First-principles data

Task: estimate the r²SCAN, from the Fermi surface result for HfCoGa (space group P-62m, No. 189).
Answer: mean plasma energy ħω_p 2.60 eV

Task: estimate the r²SCAN, from the Fermi surface result for DyCoGa (space group Pnma, No. 62).
Answer: mean plasma energy ħω_p 2.35 eV

Task: estimate the r²SCAN, from the Fermi surface result for LuThIr4 (space group F-43m, No. 216).
Answer: mean plasma energy ħω_p 3.48 eV

Task: estimate the r²SCAN, from the Fermi surface result for ZnAl2 (space group P-3m1, No. 164).
Answer: mean plasma energy ħω_p 11.09 eV

Q: What does r²SCAN, from the Fermi surface give for LaZn2Al2 (space group I4/mmm, No. 139)?
A: The mean plasma energy ħω_p is 4.75 eV.

Q: What does r²SCAN, from the Fermi surface give for Hf3SiC (space group Cmcm)?
A: The mean plasma energy ħω_p is 4.04 eV.

Q: What does r²SCAN, from the Fermi surface give for PtAl5 (space group I4/mcm, No. 140)?
A: The mean plasma energy ħω_p is 4.05 eV.

Task: estimate the r²SCAN, from the Fermi surface result for cubic Laves phase LaAl2.
Answer: mean plasma energy ħω_p 3.84 eV

Q: What does r²SCAN, from the Fermi surface give for Ni2TiIn (space group Fm-3m, No. 225)?
A: The mean plasma energy ħω_p is 3.96 eV.

Q: What does r²SCAN, from the Fermi surface give for TcNi (space group P4/mmm, No. 123)?
A: The mean plasma energy ħω_p is 6.89 eV.

Task: estimate the r²SCAN, from the Fermi surface result for RuIr2 (space group P-3m1, No. 164).
Answer: mean plasma energy ħω_p 9.53 eV

Task: estimate the r²SCAN, from the Fermi surface result for Ta2Ni3Ge (space group P63/mmc).
Answer: mean plasma energy ħω_p 3.20 eV

Q: What does r²SCAN, from the Fermi surface give for Fe5Co4 (space group I4/mmm, No. 139)?
A: The mean plasma energy ħω_p is 6.70 eV.

Q: What does r²SCAN, from the Fermi surface give for CaPd2Al3 (space group P6/mmm, No. 191)?
A: The mean plasma energy ħω_p is 5.59 eV.

Task: estimate the r²SCAN, from the Fermi surface result for NaCu2Al3 (space group P6/mmm, No. 191).
Answer: mean plasma energy ħω_p 5.75 eV

Q: What does r²SCAN, from the Fermi surface give for SrGdRh4 (space group F-43m)?
A: The mean plasma energy ħω_p is 4.45 eV.

Task: estimate the r²SCAN, from the Fermi surface result for LiIr4Al3 (space group I4/mmm, No. 139).
Answer: mean plasma energy ħω_p 7.23 eV

Task: estimate the r²SCAN, from the Fermi surface result for WIr2 (space group Pnma, No. 62).
Answer: mean plasma energy ħω_p 2.85 eV

Task: estimate the r²SCAN, from the Fermi surface result for Cu5S4 (space group I-42m).
Answer: mean plasma energy ħω_p 3.95 eV

Task: estimate the r²SCAN, from the Fermi surface result for Zr2CuAl5 (space group Pbam, No. 55).
Answer: mean plasma energy ħω_p 4.82 eV

Task: estimate the r²SCAN, from the Fermi surface result for ScTa2Al4 (space group I4/mmm).
Answer: mean plasma energy ħω_p 3.91 eV

Q: What does r²SCAN, from the Fermi surface give for Gd2MgIr2 (space group P4/mbm, No. 127)?
A: The mean plasma energy ħω_p is 2.34 eV.

Q: What does r²SCAN, from the Fermi surface give for Ta2W5 (space group R-3m, No. 166)?
A: The mean plasma energy ħω_p is 6.11 eV.

Task: estimate the r²SCAN, from the Fermi surface result for ZrNiAl (space group P-62m, No. 189).
Answer: mean plasma energy ħω_p 2.85 eV

Q: What does r²SCAN, from the Fermi surface give for Co2HfGa (space group Fm-3m)?
A: The mean plasma energy ħω_p is 3.87 eV.

Q: What does r²SCAN, from the Fermi surface give for Ba2AgAl7 (space group P-4m2, No. 115)?
A: The mean plasma energy ħω_p is 3.50 eV.

Task: estimate the r²SCAN, from the Fermi surface result for NiCuZn2 (space group P4/mmm, No. 123).
Answer: mean plasma energy ħω_p 7.39 eV

Q: What does r²SCAN, from the Fermi surface give for YFe5Al7 (space group Imm2, No. 44)?
A: The mean plasma energy ħω_p is 3.05 eV.

Task: estimate the r²SCAN, from the Fermi surface result for SrCu2Al3 (space group P6/mmm, No. 191).
Answer: mean plasma energy ħω_p 5.31 eV

Q: What does r²SCAN, from the Fermi surface give for Gd3Al2 (space group P42/mnm, No. 136)?
A: The mean plasma energy ħω_p is 1.86 eV.

Task: estimate the r²SCAN, from the Fermi surface result for Mn3Co3Ga2 (space group Pmmm, No. 47).
Answer: mean plasma energy ħω_p 3.95 eV

Q: What does r²SCAN, from the Fermi surface give for FeIr4 (space group I4/m, No. 87)?
A: The mean plasma energy ħω_p is 3.68 eV.